Computed values

Formula; Symmetry; Theory; Remark; Wavenumber of the lowest-lying optical phonon at the Brillouin zone centre (negative if imaginary) [cm^-1]
Au2InBi; P4/mmm, No. 123; HSEsol; -; 21.84
Fe2Pd3Pt2Ni; Amm2; EAM (force field); -; 75.03
Na4Co7O16; P2_1, No. 4; PBEsol; -; 88.84
Y3Sc2GaN6; Pmm2, No. 25; MACE-MPA-0 (machine-learned potential); -; -209.5
Cd2SnSSe2; P-3m1, No. 164; AM05; -; 70.73
La3Cu2Cd4; C2/m, No. 12; PET-MAD-S 1.6 (machine-learned potential); -; 28.96
NiAu5In4; C2/m; PBEsol; -; 33.72
UGa2; P6/mmm, No. 191; PBEsol; doubtful: the cell's symmetry or starting geometry may have kept it from a lower structure; 111.2
LiYTi2O6; R3; SevenNet-l3i5 (machine-learned potential); -; 168.6
Pd2BiTe3; P-3m1, No. 164; PBEsol; -; 62.49
NiCo2CuSn2; Immm, No. 71; PET-OMat-S (machine-learned potential); -; 82.39
VRuCoPd; Pmmm, No. 47; PET-OMat-S (machine-learned potential); -; 56.71